Calculated properties

Crystal & Space group & Case & Theory & Result & measured \\
\hline
LaTb3O6 & R3 & - & r²SCAN & mass per unit volume 7.68 g/cc & - \\
AuScSe2 & R-3m & - & r2SCAN+rVV10 & mass per unit volume 6.49 g/cc; E_hull (compound itself excluded from the hull) 106 meV atom⁻¹; cohesive energy per atom 4.51 eV atom⁻¹ & - \\
InGeTe2 & R-3m & - & r2SCAN+rVV10 & mass per unit volume 6.60 g/cc; E_hull (compound itself excluded from the hull) 90 meV atom⁻¹; cohesive energy per atom 3.12 eV atom⁻¹; N(E_F) 0.38 per eV per atom & - \\
Sr3Co2O6 & C2/m & - & r2SCAN+U & mass per unit volume 5.29 g/cc & - \\
manganese chromate (MnCrO4) & Pca21 & - & r2SCAN+U & mass per unit volume 4.84 g/cc & - \\
Ti3Co2Ni2Be5 & C2/m & - & GGA-PBEsol & mass per unit volume 5.51 g/cc; N(E_F) 1.04 per eV per atom & - \\
CaAu & Pnma & - & GGA-PBE & mass per unit volume 7.65 g/cc; E_hull (compound itself excluded from the hull) -41 meV atom⁻¹; cohesive energy per atom 3.29 eV atom⁻¹; N(E_F) 0.49 per eV per atom & - \\
Ni7O8 & C2/m & - & r2SCAN+U & mass per unit volume 6.33 g/cc; E_hull (compound itself excluded from the hull) 71 meV atom⁻¹; N(E_F) 0.16 per eV per atom & - \\
RbSrAs & P4/nmm & - & r2SCAN+rVV10 & mass per unit volume 3.54 g/cc; E_hull (compound itself excluded from the hull) 26 meV atom⁻¹; cohesive energy per atom 2.92 eV atom⁻¹ & - \\
FeClF2 & P42/mnm & - & r2SCAN+U & mass per unit volume 3.54 g/cc & - \\
SmHS & P63/mmc & - & r²SCAN & mass per unit volume 6.25 g/cc; E_hull (compound itself excluded from the hull) -92 meV atom⁻¹ & - \\
GdNiGa4 & Cmcm & - & r²SCAN & mass per unit volume 8.07 g/cc; E_hull (compound itself excluded from the hull) 9 meV atom⁻¹; cohesive energy per atom 3.89 eV atom⁻¹; N(E_F) 0.30 per eV per atom & - \\
Re2Ni2Ir & Cmcm & - & r²SCAN & mass per unit volume 17.56 g/cc; cohesive energy per atom 6.39 eV atom⁻¹; N(E_F) 0.51 per eV per atom & - \\
Ti5ZnSb3 & P63/mcm & - & GGA-PBE & mass per unit volume 6.89 g/cc; E_hull (compound itself excluded from the hull) -65 meV atom⁻¹; cohesive energy per atom 4.47 eV atom⁻¹; N(E_F) 0.56 per eV per atom & - \\
aluminum phosphate (AlPO4) & C2/m & - & r2SCAN+rVV10 & mass per unit volume 2.36 g/cc; cohesive energy per atom 5.97 eV atom⁻¹ & AlPO4 (rhombohedral): density 2.56 g/cm³ (298 K) \\
RbSbAs & C2/m & no spin & r2SCAN+rVV10 & mass per unit volume 4.46 g/cc; cohesive energy per atom 2.65 eV atom⁻¹ & - \\
Zr2Co & I4/mcm & - & r²SCAN & mass per unit volume 7.18 g/cc; E_hull (compound itself excluded from the hull) 46 meV atom⁻¹; cohesive energy per atom 5.54 eV atom⁻¹; N(E_F) 0.85 per eV per atom & - \\
NH4P & P21/c & - & r2SCAN+D4 & mass per unit volume 1.23 g/cc & - \\
LiFeP3O9 & P1 & - & r2SCAN+U & mass per unit volume 2.37 g/cc & - \\
IrVF6 & R-3 & - & r2SCAN+U & mass per unit volume 6.06 g/cc & - \\
gadolinium dicarbide (GdC2) & Cmcm & - & r²SCAN & mass per unit volume 7.95 g/cc; cohesive energy per atom 6.69 eV atom⁻¹; N(E_F) 0.158 per eV per atom & GdC2 (I4/mmm): density 6.939 g/cm³ (X-ray) \\
AlSeCl & Pnma & - & r2SCAN+rVV10 & mass per unit volume 3.04 g/cc; E_hull (compound itself excluded from the hull) 0 meV atom⁻¹; cohesive energy per atom 3.96 eV atom⁻¹ & AlSeCl (monoclinic, P21/m): density 2.43 g/cm³ \\
Os3Al5 & P4/mmm & - & r²SCAN & mass per unit volume 10.68 g/cc; E_hull (compound itself excluded from the hull) 7 meV atom⁻¹; cohesive energy per atom 5.88 eV atom⁻¹; N(E_F) 0.19 per eV per atom & - \\
RbAuBr2 & I4/mcm & - & r2SCAN+rVV10 & mass per unit volume 5.57 g/cc; E_hull (compound itself excluded from the hull) 47 meV atom⁻¹; cohesive energy per atom 2.95 eV atom⁻¹ & - \\